Simulation summary

Within PET-OMAD-S+D3(BJ) (machine-learned potential), MgN2Sn (I-42d, #122) is found to have a Voigt–Reuss–Hill shear modulus of 58.76 GPa, an aggregate Young's modulus Y (VRH) of 153.6 GPa, a c11 of 173.6 GPa, a c12 of 107.2 GPa, a c13 of 112.7 GPa and a c33 of 180.3 GPa. GaKSTe (R3m, #160) was studied in PET-MAD-S 1.6+D3(BJ) (machine-learned potential), where its Voigt–Reuss–Hill shear modulus equals 15.96 GPa, its aggregate Young's modulus Y (VRH) equals 40.29 GPa, its c11 equals 48.26 GPa, its c12 equals 16.90 GPa, its c13 equals 16.26 GPa and its c33 equals 59.37 GPa. Within SevenNet-0 (machine-learned potential), B2NP (P3m1, #156) is found to have a Voigt–Reuss–Hill shear modulus of 79.49 GPa, an aggregate Young's modulus Y (VRH) of 214.5 GPa, a c11 of 364.5 GPa, a c12 of 270.4 GPa, a c13 of 102.0 GPa and a c33 of 460.4 GPa. cubic perovskite O3PbSn was studied in PET-MAD-S 1.6 (machine-learned potential), where its Voigt–Reuss–Hill shear modulus equals 88.46 GPa, its aggregate Young's modulus Y (VRH) equals 225.3 GPa, its c11 equals 299.8 GPa, its c12 equals 99.03 GPa and its c44 equals 81.28 GPa.